Simulation summary

Calculations on the complex formed by Cl at the O position and Mg at the Zr position in monoclinic ZrO$_{2}$ [P2$_{1}$/c, no. 14] (charge 0, spin 1/2, on the O site with 3 Zr at a mean 2.09 Å, about C1 symmetry, nucleus: O with 3 Zr at 2.05 to 2.13 Å, 2.69 Å from the atom with the most spin) with r2SCAN on HSE06 geometries (remark: this charge is never the stable one; in a test radical the isotropic part was over 25% off the all-electron value) yield an isotropic ¹⁷O hyperfine coupling a of -8.21 MHz and an axial ¹⁷O hyperfine coupling b (A∥ = a + 2b) of -7.02 MHz. With PBEsol on HSE06 geometries, we obtain for the complex formed by P at the Si position and Ti at the Hf position in zircon-type HfSiO$_{4}$ (charge 0, spin 1/2, about C2v symmetry, nucleus: O with 1 P at 1.52 Å, 1 Hf at 2.16 Å and 1 Ti at 2.62 Å, 2.62 Å from the atom with the most spin, mean of 2 alike) an isotropic ¹⁷O hyperfine coupling a of -16.7 MHz, an axial ¹⁷O hyperfine coupling b (A∥ = a + 2b) of -1.19 MHz, a quadrupole coupling eQVzz/h of ¹⁷O of -5.50 MHz and a net spin on the atom (in its Voronoi cell) of 0.012 electrons. With PBEsol on HSE06 geometries, we obtain for Cd at the Sn position in tetragonal rutile SnO$_{2}$ (charge -1, spin 1/2, about C2h symmetry, nucleus: O with 2 Sn at 2.04 Å and 1 Cd at 2.15 Å, with the most spin, mean of 2 alike) an isotropic ¹⁷O hyperfine coupling a of -30.6 MHz, an axial ¹⁷O hyperfine coupling b (A∥ = a + 2b) of -34.8 MHz, a quadrupole coupling eQVzz/h of ¹⁷O of 7.95 MHz and a net spin on the atom (in its Voronoi cell) of 0.225 electrons. With r2SCAN on HSE06 geometries, we obtain for an interstitial Ir atom in m-HfO$_{2}$ (charge 0, spin 1/2, about C1 symmetry, nucleus: O with 3 Hf at 2.05 to 2.18 Å and 1 Ir at 2.47 Å, 2.47 Å from the atom with the most spin) (remark: this charge is never the stable one; in a test radical the isotropic part was over 25% off the all-electron value) an isotropic ¹⁷O hyperfine coupling a of -76.6 MHz and an axial ¹⁷O hyperfine coupling b (A∥ = a + 2b) of -22.1 MHz. Calculations on Al on Y's site next to a vacancy of O in cubic Y2O3 [Ia-3] (charge +1, spin 1/2, on the Y site with 6 O at a mean 2.28 Å, about C1 symmetry, nucleus: O with 4 Y at 2.20 to 2.36 Å, 6.09 Å from the atom with the most spin) with PBEsol on HSE06 geometries yield an isotropic ¹⁷O hyperfine coupling a of -11.8 MHz, an axial ¹⁷O hyperfine coupling b (A∥ = a + 2b) of -1.42 MHz, a quadrupole coupling eQVzz/h of ¹⁷O of -0.74 MHz and a net spin on the atom (in its Voronoi cell) of 0.012 electrons. Calculations on Sb at the Hf position in ordered Hf$_{0.5}$Zr$_{0.5}$O$_{2}$ [Pc, no. 7] (polar orthorhombic phase, Hf and Zr in alternate (001) planes, charge 0, spin 1/2, about C1 symmetry, nucleus: O with 2 Zr at 2.16 to 2.27 Å, 1 Sb at 2.17 Å and 1 Hf at 2.25 Å, 2.17 Å from the atom with the most spin) with DFT-HSE06 (remark: this charge is never the stable one) yield an isotropic ¹⁷O hyperfine coupling a of -79.5 MHz, an axial ¹⁷O hyperfine coupling b (A∥ = a + 2b) of -18.6 MHz, a quadrupole coupling eQVzz/h of ¹⁷O of -2.48 MHz, a field-gradient asymmetry η of 0.60, a net spin on the atom (in its Voronoi cell) of 0.117 electrons and a net s spin on the atom (in its PAW sphere) of 0.009 electrons. Calculations on the complex formed by S at the O position and an O vacancy in low quartz (SiO$_{2}$) (charge +1, spin 1/2, about C1 symmetry, nucleus: O with 2 Si at 1.61 Å, 4.64 Å from the atom with the most spin) with r2SCAN on HSE06 geometries (remark: this charge is never the stable one; in a test radical the isotropic part was over 25% off the all-electron value) yield an isotropic ¹⁷O hyperfine coupling a of -14.8 MHz and an axial ¹⁷O hyperfine coupling b (A∥ = a + 2b) of -1.42 MHz. With PBEsol on HSE06 geometries, we obtain for the complex formed by C at the O position and an O vacancy in β-Ga$_{2}$O$_{3}$ [C2/m, no. 12] (charge -1, spin 1/2, on the O site with 3 Ga at a mean 1.91 Å and the O site with 4 Ga at a mean 2.01 Å, about Cs symmetry, nucleus: O with 3 Ga at 1.83 to 1.95 Å, 3.53 Å from the atom with the most spin, mean of 2 alike) (remark: this charge is never the stable one) an isotropic ¹⁷O hyperfine coupling a of -9.67 MHz, an axial ¹⁷O hyperfine coupling b (A∥ = a + 2b) of -1.27 MHz, a quadrupole coupling eQVzz/h of ¹⁷O of 5.87 MHz and a net spin on the atom (in its Voronoi cell) of 0.012 electrons. With DD-PBE0 on HSE06 geometries, we obtain for the complex formed by Ca at the Al position and Ge at the Al position in alpha-Al$_{2}$O$_{3}$ [R-3c, no. 167] (charge +2, spin 1, about C1 symmetry, nucleus: O with 3 Al at 1.86 to 1.94 Å, 1 O at 2.13 Å and 1 Ca at 2.15 Å, 5.82 Å from the atom with the most spin) an isotropic ¹⁷O hyperfine coupling a of -36.9 MHz, an axial ¹⁷O hyperfine coupling b (A∥ = a + 2b) of -37.1 MHz, a quadrupole coupling eQVzz/h of ¹⁷O of -7.10 MHz and a net spin on the atom (in its Voronoi cell) of 0.443 electrons. With DD-PBE0 on HSE06 geometries, we obtain for the complex formed by As at the Ge position and As at the Ge position in rutile GeO$_{2}$ [P4$_{2}$/mnm, no. 136] (charge +1, spin 1/2, about C2v symmetry, nucleus: O with 2 Ge at 1.87 to 1.88 Å and 1 As at 1.94 Å, 1.94 Å from the atom with the most spin, mean of 2 alike) (remark: this charge is never the stable one) an isotropic ¹⁷O hyperfine coupling a of -116 MHz, an axial ¹⁷O hyperfine coupling b (A∥ = a + 2b) of -11.7 MHz, a quadrupole coupling eQVzz/h of ¹⁷O of 8.28 MHz and a net spin on the atom (in its Voronoi cell) of 0.076 electrons. With DD-PBE0 on HSE06 geometries, we obtain for Mn on Ti's site in tetragonal SrTiO3 [I4/mcm] (charge 0, spin 3/2, about C1 symmetry, nucleus: O with 1 Mn at 1.86 Å, 1 Ti at 2.07 Å and 4 Sr at 2.68 to 2.76 Å, 1.86 Å from the atom with the most spin, mean of 2 alike) (remark: some of the distortion may be the host's own; its structure isn't quite that of the measured centre) an isotropic ¹⁷O hyperfine coupling a of -0.21 MHz, an axial ¹⁷O hyperfine coupling b (A∥ = a + 2b) of 4.19 MHz, a quadrupole coupling eQVzz/h of ¹⁷O of -5.06 MHz and a net spin on the atom (in its Voronoi cell) of 0.037 electrons. With PBEsol on HSE06 geometries, we obtain for the complex formed by Si at the La position and Zr at the La position in A-La$_{2}$O$_{3}$ (charge +1, spin 1/2, about Cs symmetry, nucleus: O with 1 Zr at 2.04 Å and 3 La at 2.42 to 2.47 Å, 2.04 Å from the atom with the most spin, mean of 2 alike) (remark: this charge is never the stable one) an isotropic ¹⁷O hyperfine coupling a of -1.75 MHz, an axial ¹⁷O hyperfine coupling b (A∥ = a + 2b) of -4.05 MHz, a quadrupole coupling eQVzz/h of ¹⁷O of -0.54 MHz and a net spin on the atom (in its Voronoi cell) of 0.059 electrons. With DD-PBE0 on HSE06 geometries, we obtain for the complex formed by Sc at the Mg position and an O vacancy in Mg1 O1 (charge 0, spin 1/2, about C2v symmetry, nucleus: O with 5 Mg at 2.07 to 2.11 Å and 1 Sc at 2.25 Å, 2.25 Å from the atom with the most spin) an isotropic ¹⁷O hyperfine coupling a of 0.44 MHz, an axial ¹⁷O hyperfine coupling b (A∥ = a + 2b) of -1.82 MHz, a quadrupole coupling eQVzz/h of ¹⁷O of -0.34 MHz and a net spin on the atom (in its Voronoi cell) of 0.019 electrons. With r2SCAN on HSE06 geometries, we obtain for a vacancy of O next to a vacancy of O in ZrSiO4 [I41/amd] (charge -1, spin 1/2, about C2 symmetry, nucleus: O with 1 Si at 1.64 Å and 2 Zr at 2.12 to 2.23 Å, 2.23 Å from the atom with the most spin, mean of 2 alike) (remark: this charge is never the stable one; in a test radical the isotropic part was over 25% off the all-electron value) an isotropic ¹⁷O hyperfine coupling a of -1.64 MHz and an axial ¹⁷O hyperfine coupling b (A∥ = a + 2b) of -1.72 MHz. With DD-PBE0 on HSE06 geometries, we obtain for Re at the Zn position in O1 Zn1 (charge +3, spin 1, about C3v symmetry, nucleus: O with 1 Re at 2.00 Å and 3 Zn at 2.09 Å, 2.0 Å from the atom with the most spin) an isotropic ¹⁷O hyperfine coupling a of -3.43 MHz, an axial ¹⁷O hyperfine coupling b (A∥ = a + 2b) of 5.31 MHz, a quadrupole coupling eQVzz/h of ¹⁷O of -2.61 MHz and a net spin on the atom (in its Voronoi cell) of 0.123 electrons. With DD-PBE0 on HSE06 geometries, we obtain for the complex formed by Ga at the In position and N at the O position in bixbyite In$_{2}$O$_{3}$ [Ia-3, no. 206] (charge +3, spin 1, on the In site with 6 O at a mean 2.19 Å, about C1 symmetry, nucleus: O with 1 Ga at 1.97 Å and 3 In at 2.19 to 2.24 Å, 2.99 Å from the atom with the most spin) (remark: the ground state is unsure) an isotropic ¹⁷O hyperfine coupling a of -3.80 MHz, an axial ¹⁷O hyperfine coupling b (A∥ = a + 2b) of -2.35 MHz, a quadrupole coupling eQVzz/h of ¹⁷O of -2.29 MHz and a net spin on the atom (in its Voronoi cell) of 0.026 electrons.